compound & space group & system & functional & remark & result \\
\hline
UNi2In & Fm-3m & +2.4% biaxial strain in the (001) plane & HSE06 hybrid DFT & doubtful: the cells may be in different spin or electronic states, so their differences needn't come from the stated change & density of states within about 0.2 eV of the Fermi level 0.929 states/eV per atom; mean Fermi velocity 2.857 10⁵ m/s; energy relative to the unstrained cell -14.51 meV/atom; mean in-plane stress, positive in tension 1.889 GPa \\
manganese nickel molybdenum oxide (Mn$_2$NiMoO$_6$) & R3 & at 4 GPa & r2SCAN meta-GGA & doubtful & density of states within about 0.2 eV of the Fermi level 0.411 states/eV per atom; largest spin moment on one atom 4.212 μB \\
Bi$_2$SO$_5$ & P1 & - & HSE06+BSE & - & refractive index at 589 nm with excitons 2.433 \\
FePbGe & Ima2 & - & PBEsol+DMFT & - & largest lasting moment of a d shell in the paramagnet 1.785 μB; largest instantaneous moment of a d shell 2.328 μB; mass enhancement of the quasiparticles 4.636 \\
Pt$_2$Ge$_3$Si & Aem2 & using the Ni$_2$Ge$_3$Si cell parameters & r2SCAN meta-GGA & - & density of states within about 0.4 eV of the Fermi level 0.243 states/eV per atom \\
indium aluminum antimonide (In$_2$AlSb$_3$) & Imm2 & - & mBJ & - & hole mass (harmonic mean over directions) 0.137 m_e \\
cerium nickel germanide (Ce$_2$NiGe) & P2$_1$/m & - & MACE-MPA-0 (machine-learned potential) & without LO-TO splitting & highest zone-center phonon 173 cm⁻¹ \\
CmPd$_3$ & Pm$\bar{3}$m & +1.5% strain applied along the [110] axis & DFT (PBEsol) & - & density of states within about 0.4 eV of the Fermi level 0.603 states/eV per atom; largest spin moment on one atom 6.611 μB; energy relative to the unstrained cell 1.787 meV/atom; uniaxial stress, positive in tension 2.203 GPa \\
intermetallic Ni$_2$AgCu$_5$ & Pmm2 & -1% strain applied along the [100] axis & PET-OMat-S (machine-learned potential) & - & energy relative to the unstrained cell 0.468 meV/atom; uniaxial stress, positive in tension -1.218 GPa \\
calcium lanthanum gold selenide (Ca$_2$LaAuSe$_4$) & Cmmm & - & DFT (PBEsol) & - & volume 25.4 Å³ per atom \\
intermetallic LaPdZn & Pnma & -2% strain applied along the [001] axis & BEEF-vdW & - & density of states within about 0.4 eV of the Fermi level 0.706 states/eV per atom \\
iron nickel boride (Fe$_2$NiB$_3$) & R32 & using the Fe$_2$RuB$_3$ cell parameters & PBEsol+SOC & - & calculated band gap 0.00 eV \\